Relaxed structures from a DFT study of Ag on Ge's site at the 30° Shockley partial in Ge (Fd-3m)

They can include metastable forms and reference structures, such as a clean host or a free molecule. Learned potentials proposed many of the starting structures, and made any amorphous part.

The defect in the dipole's cell (AgGe575, charge -1), relaxed in r2SCAN:
576
Lattice="21.4749 -19.7064 0.976 20.3655 19.7064 -0.8394 0 0 16.0607" pbc="T T T"
Ge 12.509 9.419 -0.338
Ge 28.782 10.254 -0.301
Ge 17.225 6.145 -0.161
Ge 26.478 6.973 -0.199
Ge 26.486 9.425 -0.213
Ge 14.85 10.224 -0.208
Ge 21.867 10.215 -0.212
Ge 14.898 12.695 -0.181
Ge 21.941 2.86 -0.055
Ge 17.278 3.686 -0.094
Ge 24.243 3.687 -0.09
Ge 24.173 6.141 -0.139
Ge 19.546 6.962 -0.13
Ge 19.536 9.422 -0.139
Ge 21.858 12.675 -0.11
Ge 17.25 13.49 -0.097
Ge 24.17 13.51 -0.14
Ge 24.209 15.968 -0.074
Ge 17.293 15.958 -0.032
Ge 19.631 16.794 -0.008
Ge 19.747 -0.419 0.085
Ge 15.2 0.403 0.072
Ge 22.045 0.405 0.061
Ge 12.937 -0.43 0.153
Ge 12.973 -2.901 0.285
Ge 26.891 -2.86 0.268
Ge 29.332 -6.947 0.427
Ge 10.752 -6.302 0.454
Ge 31.669 -6.091 0.53
Ge 10.746 -3.896 0.456
Ge 31.672 -3.594 0.467
Ge 8.418 -7.022 0.579
Ge 6.144 -2.894 0.703
Ge 34.045 -2.838 0.885
Ge 6.206 -0.407 0.878
Ge 3.949 0.431 0.977
Ge 41.299 -0.434 1.12
Ge 39.013 0.409 1.178
Ge 4.234 2.889 1.205
Ge 6.602 3.693 1.28
Ge 34.264 -0.388 1.351
Ge 6.647 6.16 1.368
Ge 34.561 3.766 1.495
Ge 34.58 6.206 1.538
Ge 8.997 6.941 1.581
Ge 11.35 10.267 1.644
Ge 32.255 3.001 1.716
Ge 13.705 6.13 1.744
Ge 29.944 7.016 1.667
Ge 29.93 9.455 1.692
Ge 9.602 -0.654 1.79
Ge 11.431 2.806 1.751
Ge 13.748 3.664 1.83
Ge 27.649 6.167 1.801
Ge 16.03 6.948 1.83
Ge 23.008 7.019 1.846
Ge 16.039 9.413 1.805
Ge 22.946 9.476 1.81
Ge 25.272 10.22 1.776
Ge 25.323 12.675 1.845
Ge 18.457 2.859 1.938
Ge 25.406 2.88 1.927
Ge 20.769 3.688 1.938
Ge 27.701 3.712 1.856
Ge 20.709 6.144 1.891
Ge 18.387 10.186 1.905
Ge 18.418 12.656 1.915
Ge 30.09 -0.39 2.017
Ge 25.549 0.421 2.019
Ge 20.755 13.471 1.951
Ge 20.771 15.948 1.99
Ge 23.083 16.81 1.959
Ge 16.286 -0.424 2.135
Ge 23.252 -0.414 2.059
Ge 11.749 0.38 2.134
Ge 18.586 0.406 2.089
Ge 18.765 -16.822 2.195
Ge 21.087 -15.987 2.175
Ge 21.137 -13.527 2.249
Ge 21.07 -3.689 2.209
Ge 16.422 -2.879 2.224
Ge 23.382 -2.869 2.213
Ge 16.523 -12.689 2.307
Ge 23.464 -12.708 2.265
Ge 16.525 -10.238 2.332
Ge 23.481 -10.245 2.297
Ge 18.836 -9.42 2.293
Ge 25.81 -9.431 2.345
Ge 18.814 -6.965 2.279
Ge 25.801 -6.967 2.323
Ge 14.172 -6.168 2.345
Ge 21.127 -6.146 2.268
Ge 14.129 -3.714 2.291
Ge 28.087 -3.678 2.32
Ge 28.13 -6.145 2.406
Ge 9.586 -3.011 2.429
Ge 30.408 -2.818 2.399
Ge 32.242 0.644 2.356
Ge 30.495 -10.279 2.512
Ge 11.887 -9.462 2.455
Ge 11.881 -7.023 2.478
Ge 32.851 -6.952 2.573
Ge 7.258 -6.216 2.603
Ge 7.284 -3.776 2.654
Ge 35.204 -6.173 2.788
Ge 7.586 0.389 2.794
Ge 35.246 -3.705 2.873
Ge 37.618 -2.907 2.955
Ge 2.835 -0.422 2.978
Ge 0.549 0.416 3.045
Ge 37.896 -0.446 3.178
Ge 35.64 0.395 3.275
Ge 7.805 2.833 3.268
Ge 35.698 2.882 3.448
Ge 10.177 6.082 3.625
Ge 33.422 7.011 3.564
Ge 10.174 3.586 3.686
Ge 31.093 3.888 3.689
Ge 31.082 6.295 3.686
Ge 12.512 6.937 3.727
Ge 12.523 9.422 3.681
Ge 28.752 10.236 3.727
Ge 26.478 6.985 3.814
Ge 26.426 9.437 3.798
Ge 14.865 10.229 3.805
Ge 14.891 12.703 3.834
Ge 14.926 2.822 3.882
Ge 28.862 2.898 3.861
Ge 17.24 3.635 3.924
Ge 24.237 3.718 3.928
Ge 17.169 6.076 3.853
Ge 24.161 6.185 3.862
Ge 19.465 6.888 3.881
Ge 19.552 9.3 3.892
Ag 21.812 10.261 3.85
Ge 22.002 12.713 3.938
Ge 17.237 13.499 3.904
Ge 24.239 13.603 3.863
Ge 24.273 16.038 3.936
Ge 28.903 0.426 3.996
Ge 21.944 2.869 3.957
Ge 17.281 15.964 3.987
Ge 19.62 16.793 4.007
Ge 19.795 -0.412 4.088
Ge 26.638 -0.409 4.077
Ge 15.059 0.379 4.123
Ge 22.092 0.414 4.063
Ge 22.22 -16.817 4.175
Ge 17.635 -15.985 4.227
Ge 24.56 -15.986 4.197
Ge 17.596 -3.696 4.232
Ge 24.562 -3.694 4.245
Ge 19.898 -2.868 4.204
Ge 12.756 -0.473 4.234
Ge 17.67 -13.526 4.293
Ge 24.619 -13.525 4.276
Ge 19.985 -12.703 4.266
Ge 26.959 -12.713 4.342
Ge 19.994 -10.243 4.296
Ge 15.365 -9.423 4.348
Ge 22.314 -9.426 4.3
Ge 15.346 -6.973 4.34
Ge 22.294 -6.967 4.285
Ge 17.652 -6.15 4.287
Ge 24.616 -6.153 4.314
Ge 12.965 -2.916 4.309
Ge 26.876 -2.859 4.285
Ge 13.064 -10.264 4.428
Ge 26.986 -10.243 4.367
Ge 29.339 -6.948 4.439
Ge 29.326 -9.432 4.489
Ge 10.694 -6.18 4.482
Ge 31.679 -6.096 4.539
Ge 10.678 -3.718 4.491
Ge 31.691 -3.601 4.475
Ge 8.4 -7.023 4.597
Ge 6.22 -2.884 4.707
Ge 6.424 -0.43 4.825
Ge 34.082 -2.861 4.879
Ge 4.108 0.409 4.942
Ge 32.312 0.637 4.923
Ge 41.235 -0.436 5.176
Ge 38.947 0.406 5.249
Ge 4.257 2.878 5.208
Ge 34.448 -0.426 5.256
Ge 6.618 3.68 5.278
Ge 6.657 6.151 5.373
Ge 34.584 3.775 5.476
Ge 34.588 6.212 5.545
Ge 32.287 2.99 5.595
Ge 9.002 6.939 5.591
Ge 29.939 7.021 5.733
Ge 29.928 9.458 5.725
Ge 11.349 10.269 5.657
Ge 11.4 2.789 5.786
Ge 13.695 6.118 5.771
Ge 27.642 6.17 5.816
Ge 16.024 6.941 5.844
Ge 16.022 9.409 5.836
Ge 18.363 10.187 5.844
Ge 25.248 10.231 5.825
Ge 30.264 -0.364 5.923
Ge 18.458 2.857 5.95
Ge 25.4 2.881 5.94
Ge 13.732 3.646 5.852
Ge 27.695 3.715 5.864
Ge 20.7 6.135 5.884
Ge 22.991 7.023 5.869
Ge 22.91 9.488 5.929
Ge 18.421 12.657 5.887
Ge 25.314 12.684 5.859
Ge 20.748 13.514 5.893
Ge 20.77 3.682 5.957
Ge 20.77 15.976 6.002
Ge 23.094 16.819 5.964
Ge 16.323 -0.426 6.1
Ge 23.224 -0.415 6.106
Ge 18.613 0.405 6.075
Ge 25.511 0.422 6.078
Ge 18.755 -16.824 6.219
Ge 21.079 -15.985 6.197
Ge 21.067 -3.69 6.226
Ge 16.426 -2.881 6.232
Ge 23.377 -2.87 6.23
Ge 21.133 -13.525 6.267
Ge 16.529 -12.685 6.314
Ge 23.459 -12.702 6.284
Ge 16.526 -10.235 6.344
Ge 23.482 -10.24 6.312
Ge 18.837 -9.419 6.309
Ge 18.813 -6.964 6.298
Ge 25.809 -6.958 6.337
Ge 21.125 -6.146 6.286
Ge 14.135 -3.718 6.313
Ge 28.105 -3.661 6.328
Ge 11.571 0.353 6.258
Ge 11.887 -9.466 6.437
Ge 25.813 -9.424 6.361
Ge 11.885 -7.029 6.439
Ge 14.178 -6.171 6.354
Ge 28.142 -6.133 6.415
Ge 30.439 -2.801 6.398
Ge 30.496 -10.281 6.525
Ge 32.846 -6.95 6.593
Ge 7.252 -6.221 6.635
Ge 9.552 -3 6.586
Ge 7.259 -3.783 6.703
Ge 35.195 -6.167 6.809
Ge 35.233 -3.695 6.906
Ge 2.905 -0.416 6.941
Ge 7.399 0.427 6.934
Ge 37.596 -2.896 6.977
Ge 0.616 0.418 7.012
Ge 37.746 -0.424 7.242
Ge 9.53 -0.648 7.262
Ge 7.767 2.855 7.311
Ge 35.444 0.444 7.357
Ge 35.654 2.912 7.471
Ge 10.164 6.086 7.647
Ge 33.427 7.011 7.577
Ge 10.154 3.593 7.71
Ge 31.152 3.702 7.686
Ge 31.132 6.166 7.689
Ge 12.501 6.937 7.745
Ge 12.505 9.421 7.699
Ge 28.764 10.256 7.741
Ge 26.472 6.976 7.828
Ge 26.456 9.428 7.814
Ge 14.843 10.228 7.823
Ge 14.896 12.698 7.839
Ge 29.071 0.45 7.947
Ge 14.963 2.851 7.896
Ge 28.862 2.898 7.866
Ge 17.277 3.686 7.936
Ge 24.237 3.697 7.943
Ge 17.223 6.144 7.867
Ge 24.162 6.156 7.872
Ge 19.544 6.962 7.892
Ge 19.517 9.422 7.887
Ge 21.846 12.7 7.929
Ge 17.247 13.497 7.891
Ge 24.166 13.514 7.883
Ge 21.939 2.859 7.975
Ge 21.839 10.239 7.953
Ge 17.292 15.964 7.987
Ge 24.208 15.973 7.956
Ge 19.624 16.817 8.016
Ge 19.746 -0.419 8.117
Ge 26.763 -0.407 8.055
Ge 15.199 0.403 8.103
Ge 22.045 0.404 8.094
Ge 22.235 -16.816 8.182
Ge 17.614 -15.986 8.246
Ge 24.574 -15.988 8.201
Ge 19.89 -2.873 8.222
Ge 12.935 -0.431 8.184
Ge 17.66 -13.526 8.309
Ge 24.626 -13.527 8.284
Ge 19.978 -12.704 8.283
Ge 19.995 -10.245 8.31
Ge 22.315 -9.424 8.316
Ge 22.301 -6.965 8.299
Ge 17.641 -6.151 8.305
Ge 24.624 -6.147 8.327
Ge 17.588 -3.695 8.25
Ge 24.569 -3.687 8.257
Ge 12.972 -2.902 8.318
Ge 26.892 -2.861 8.295
Ge 26.966 -12.721 8.352
Ge 13.047 -10.248 8.441
Ge 26.988 -10.249 8.379
Ge 15.359 -9.431 8.363
Ge 15.335 -6.98 8.358
Ge 29.326 -9.433 8.503
Ge 29.333 -6.948 8.455
Ge 10.752 -6.304 8.49
Ge 10.745 -3.897 8.491
Ge 31.672 -3.594 8.496
Ge 8.415 -7.019 8.613
Ge 31.669 -6.091 8.557
Ge 6.144 -2.892 8.732
Ge 34.045 -2.837 8.911
Ge 6.205 -0.406 8.909
Ge 3.949 0.434 9.012
Ge 41.296 -0.419 9.149
Ge 39.01 0.417 9.205
Ge 4.233 2.891 9.237
Ge 6.601 3.693 9.316
Ge 34.264 -0.388 9.379
Ge 6.645 6.159 9.402
Ge 34.562 3.766 9.524
Ge 34.581 6.205 9.566
Ge 8.994 6.942 9.613
Ge 32.256 2.999 9.743
Ge 29.949 7.013 9.694
Ge 29.942 9.452 9.716
Ge 11.341 10.269 9.676
Ge 9.6 -0.655 9.828
Ge 11.434 2.81 9.786
Ge 13.711 6.136 9.779
Ge 27.653 6.163 9.823
Ge 16.022 9.422 9.844
Ge 25.31 10.23 9.843
Ge 25.413 2.868 9.948
Ge 13.754 3.67 9.862
Ge 27.704 3.707 9.883
Ge 20.707 6.14 9.911
Ge 16.039 6.958 9.859
Ge 23.021 6.959 9.897
Ge 23.002 9.412 9.92
Ge 18.352 10.231 9.891
Ge 18.38 12.694 9.922
Ge 25.311 12.681 9.872
Ge 20.703 13.527 9.943
Ge 30.091 -0.391 10.045
Ge 25.553 0.411 10.044
Ge 18.458 2.863 9.968
Ge 20.77 3.683 9.971
Ge 20.751 15.983 10.017
Ge 23.076 16.808 9.988
Ge 23.254 -0.418 10.089
Ge 18.587 0.408 10.122
Ge 18.763 -16.816 10.225
Ge 21.086 -15.986 10.204
Ge 21.071 -3.691 10.239
Ge 23.383 -2.872 10.243
Ge 16.288 -0.42 10.165
Ge 11.749 0.382 10.165
Ge 21.137 -13.527 10.279
Ge 16.524 -12.69 10.335
Ge 23.463 -12.707 10.295
Ge 23.481 -10.245 10.326
Ge 18.838 -9.421 10.321
Ge 18.816 -6.967 10.309
Ge 21.128 -6.147 10.298
Ge 14.132 -3.713 10.323
Ge 28.088 -3.679 10.348
Ge 16.424 -2.877 10.256
Ge 16.528 -10.239 10.358
Ge 25.81 -9.431 10.374
Ge 25.802 -6.967 10.352
Ge 14.176 -6.167 10.376
Ge 28.131 -6.145 10.434
Ge 30.409 -2.819 10.428
Ge 32.242 0.643 10.385
Ge 30.488 -10.278 10.544
Ge 11.897 -9.462 10.481
Ge 11.886 -7.023 10.509
Ge 9.583 -3.012 10.465
Ge 32.85 -6.951 10.602
Ge 7.255 -6.218 10.639
Ge 7.278 -3.778 10.685
Ge 35.203 -6.169 10.812
Ge 7.578 0.376 10.833
Ge 35.244 -3.702 10.902
Ge 37.615 -2.905 10.978
Ge 2.831 -0.425 11.011
Ge 0.547 0.421 11.075
Ge 37.896 -0.444 11.205
Ge 35.639 0.395 11.304
Ge 7.8 2.824 11.303
Ge 35.697 2.882 11.478
Ge 33.426 7.01 11.593
Ge 10.171 3.584 11.718
Ge 31.097 3.885 11.718
Ge 10.174 6.081 11.656
Ge 31.086 6.292 11.715
Ge 12.511 9.423 11.713
Ge 12.509 6.938 11.758
Ge 26.499 6.972 11.845
Ge 26.483 9.424 11.836
Ge 14.848 10.237 11.839
Ge 28.793 10.238 11.756
Ge 14.95 2.854 11.915
Ge 28.866 2.895 11.889
Ge 17.217 6.141 11.885
Ge 24.195 6.134 11.899
Ge 19.541 6.956 11.913
Ge 19.52 9.417 11.901
Ge 21.84 10.239 11.894
Ge 14.878 12.71 11.865
Ge 21.858 12.698 11.935
Ge 17.22 13.512 11.935
Ge 24.179 13.513 11.9
Ge 28.905 0.422 12.025
Ge 21.948 2.863 11.989
Ge 17.273 3.68 11.954
Ge 24.253 3.681 11.956
Ge 17.271 15.975 12.017
Ge 24.225 15.973 11.966
Ge 19.607 16.811 12.04
Ge 19.796 -0.414 12.118
Ge 26.641 -0.416 12.105
Ge 22.094 0.408 12.094
Ge 22.219 -16.814 12.205
Ge 24.558 -15.984 12.228
Ge 19.9 -2.87 12.235
Ge 15.076 0.401 12.152
Ge 17.633 -15.982 12.258
Ge 17.669 -13.524 12.324
Ge 24.617 -13.523 12.307
Ge 19.985 -12.704 12.297
Ge 19.994 -10.245 12.327
Ge 22.314 -9.427 12.33
Ge 22.295 -6.968 12.315
Ge 17.654 -6.151 12.317
Ge 24.617 -6.154 12.344
Ge 17.598 -3.696 12.263
Ge 24.563 -3.696 12.275
Ge 12.973 -2.904 12.339
Ge 26.879 -2.864 12.315
Ge 12.769 -0.456 12.263
Ge 26.956 -12.711 12.373
Ge 26.982 -10.242 12.398
Ge 15.373 -9.424 12.376
Ge 15.35 -6.974 12.371
Ge 13.075 -10.266 12.454
Ge 29.32 -9.43 12.521
Ge 29.339 -6.946 12.47
Ge 10.702 -6.175 12.512
Ge 10.686 -3.712 12.522
Ge 31.691 -3.6 12.506
Ge 8.408 -7.021 12.628
Ge 31.681 -6.094 12.57
Ge 6.185 -2.926 12.738
Ge 34.083 -2.86 12.911
Ge 6.4 -0.459 12.854
Ge 4.099 0.409 12.973
Ge 32.312 0.636 12.953
Ge 41.227 -0.425 13.208
Ge 4.254 2.878 13.238
Ge 34.45 -0.425 13.286
Ge 38.94 0.41 13.28
Ge 6.614 3.68 13.307
Ge 6.654 6.151 13.403
Ge 34.584 3.774 13.507
Ge 32.288 2.99 13.627
Ge 34.588 6.212 13.577
Ge 8.999 6.939 13.621
Ge 11.34 10.27 13.689
Ge 11.403 2.792 13.814
Ge 13.7 6.124 13.798
Ge 29.948 7.018 13.763
Ge 29.956 9.455 13.755
Ge 13.736 3.652 13.883
Ge 27.701 3.708 13.894
Ge 20.713 6.141 13.928
Ge 27.653 6.163 13.854
Ge 16.033 6.949 13.878
Ge 23.027 6.955 13.902
Ge 16.025 9.416 13.856
Ge 23.004 9.407 13.857
Ge 18.358 10.223 13.912
Ge 25.314 10.222 13.853
Ge 18.388 12.686 13.936
Ge 25.308 12.673 13.896
Ge 30.265 -0.364 13.954
Ge 18.464 2.864 13.981
Ge 25.412 2.864 13.975
Ge 20.774 3.685 13.985
Ge 20.713 13.516 13.957
Ge 20.764 15.974 14.022
Ge 23.09 16.808 13.996
Ge 16.327 -0.422 14.129
Ge 23.226 -0.418 14.137
Ge 18.616 0.41 14.103
Ge 25.516 0.409 14.11
Ge 21.077 -15.987 14.229
Ge 18.751 -16.821 14.25
Ge 21.132 -13.526 14.3
Ge 16.529 -12.685 14.346
Ge 23.458 -12.702 14.315
Ge 23.48 -10.239 14.344
Ge 18.838 -9.42 14.34
Ge 18.813 -6.965 14.329
Ge 21.126 -6.148 14.316
Ge 14.139 -3.715 14.342
Ge 21.068 -3.692 14.256
Ge 16.429 -2.877 14.261
Ge 23.378 -2.873 14.261
Ge 11.575 0.356 14.287
Ge 16.527 -10.235 14.377
Ge 25.811 -9.423 14.393
Ge 25.809 -6.957 14.368
Ge 14.182 -6.169 14.382
Ge 28.142 -6.132 14.447
Ge 28.105 -3.66 14.361
Ge 30.44 -2.801 14.43
Ge 11.906 -9.466 14.464
Ge 11.892 -7.029 14.469
Ge 30.489 -10.28 14.555
Ge 32.844 -6.95 14.626
Ge 9.55 -3 14.611
Ge 7.248 -6.225 14.661
Ge 7.255 -3.788 14.734
Ge 35.194 -6.165 14.848
Ge 35.231 -3.694 14.941
Ge 37.595 -2.899 15.016
Ge 2.901 -0.424 14.966
Ge 0.614 0.414 15.045
Ge 7.392 0.413 14.955
Ge 9.529 -0.648 15.286
Ge 37.746 -0.427 15.276
Ge 7.762 2.846 15.334
Ge 35.444 0.443 15.39
Ge 35.654 2.912 15.504
Ge 33.428 7.011 15.609
Ge 10.15 3.589 15.738
Ge 31.152 3.703 15.718
Ge 10.162 6.083 15.673
Ge 31.132 6.166 15.725
Ge 12.499 6.935 15.772
Ge 14.965 2.852 15.926
Ge 28.862 2.898 15.902
Ge 29.072 0.45 15.979
Ge 26.764 -0.406 16.091
Ge 22.235 -16.819 16.214
Ge 24.572 -15.989 16.232
Ge 17.613 -15.986 16.279
Ge 17.659 -13.526 16.343
Ge 24.625 -13.527 16.315
Ge 19.978 -12.704 16.315
Ge 19.994 -10.244 16.343
Ge 22.314 -9.424 16.348
Ge 22.3 -6.964 16.33
Ge 17.641 -6.151 16.335
Ge 17.588 -3.695 16.28
Ge 24.569 -3.686 16.288
Ge 19.891 -2.873 16.251
Ge 26.965 -12.72 16.381
Ge 26.987 -10.247 16.41
Ge 15.36 -9.431 16.396
Ge 15.335 -6.98 16.389
Ge 24.623 -6.147 16.359
Ge 13.048 -10.247 16.477
Ge 29.324 -9.432 16.535
